First-principles data

Crystal  Symmetry  System  experimental value  Theory  Remark  Result
La3ScPd12  P4/mmm  neutral Pd vacancy (site 3 of 5), 32-atom cell, from the pure elements  -  r2SCAN  -  formation enthalpy 1.34 eV
Pd$_{7}$CuP$_{2}$ (1 0 0) surface  I4/mmm  thickness t = 5.8 Å  -  HSE06  doubtful  N(E) within ~0.2 eV of E$_{F}$ 0.256 states/eV per atom
Hf$_{5}$TiC$_{3}$N$_{3}$  P3m1  neutral vacant nitrogen site (site 3 of 3), supercell of 36 atoms  -  PBEsol  -  N(E) within ~0.4 eV of E$_{F}$ 0.256 states/eV per atom
OsOF$_{3}$  Cmcm  -  -  r2SCAN+D3(BJ)-ATM  doubtful  N(E) within ~0.2 eV of E$_{F}$ 0.139 states/eV per atom
BaZnAlSi$_{2}$  I$\bar{4}$m2  neutral vacant silicon site, supercell of 25 atoms  -  r2SCAN  -  N(E) within ~0.4 eV of E$_{F}$ 0.325 states/eV per atom
BaMgGa  P4/nmm  tin atom occupying a gallium lattice site, 1 out of 8  -  LDA  doubtful: it includes the strain energy of another functional's geometry  substitutional energy -0.82 eV
Rh$_{2}$CoAl (1 1 0) surface  Fm$\bar{3}$m  thickness t = 8.3 Å  -  LDA  doubtful: it includes the strain energy of another functional's geometry  specific surface energy 2.32 J m⁻²
VCr (1 1 1) surface  Fd$\bar{3}$m  thickness t = 16.6 Å  -  r2SCAN  -  N(E) within ~0.2 eV of E$_{F}$ 0.880 states/eV per atom
Sc$_{5}$PdGa$_{4}$  P4/mmm  -  -  BEEF-vdW  -  calculated band gap 0.00 eV
OsTlO$_{3}$  R$\bar{3}$  -  -  HSE06  -  calculated band gap 0.23 eV
CoAl$_{5}$  P$\bar{3}$m1  -  -  LDA  -  magnetization M 0.10 μB/atom
GaP (0 0 1) surface  P4$_{2}$/mnm  thickness t = 3.8 Å  bulk GaP (phase not stated): band gap 2.26 eV (indirect, approximate)  HSE06  -  calculated band gap 2.98 eV